formula & case & method & remark & result \\
\hline
gas-phase negative ion formation via e⁻ + TeOCl$_2$ → TeCl$_2$⁻ + O & - & ωB97M-V//ωB97X-D3(BJ) & not checked against measurements & thermochemical threshold energy at 0 K 0.86 eV \\
4H-SiC & silicon-site sodium (Na$_{\mathrm{Si}}$), 4H polytype, quasi-cubic (k) Si site, charge -3, no free-carrier scattering, 1e20 defects/cm³, averaged over directions & HSE06 (partly with r2SCAN force constants) + T-matrix and Boltzmann transport & the same calculation in r2SCAN missed its lab check on dopants that give free carriers; the defect's scattering is probably a little low; from a small supercell, whose images affect the defect strongly & lattice thermal conductivity at 300 K (free paths limited by boundaries to 20 nm) 24.9 W/(m K); lattice thermal conductivity at 300 K (free paths limited by boundaries to 100 nm) 53.3 W/(m K); lattice thermal conductivity at 300 K (free paths limited by boundaries to 1000 nm) 106 W/(m K) \\
a-HfO$_2$ with a surface OH coverage of 6.7 per nm² & reaction O-H* + Hf(NMe2)4 → O-Hf(NMe2)3* + HNMe2 (Hf(NMe2)4 = tetrakis(dimethylamido)hafnium) at a full inhibitor layer of chlorotrimethylsilane (bound by SiMe3Cl + H* → SiC3H9* + HCl; 2.5 per nm²), 1.19 nm² cell & HSE06-D3(BJ)//r2SCAN+rVV10 & not checked against measurements; a surface atom is drawn up, over an unknown barrier; one patch of a glass that a learned potential made & reaction energy (from the separated reactants to the adsorbed products) -0.60 eV; reaction energy (from the separated reactants to the separated products) -0.21 eV \\
the gas-phase dissociative electron attachment e⁻ + AlMe2(NCO) → AlMe2 + NCO⁻ & - & PBE0-D3(BJ)//ωB97X-D3(BJ) & not checked against measurements & thermochemical threshold energy at 0 K 1.91 eV \\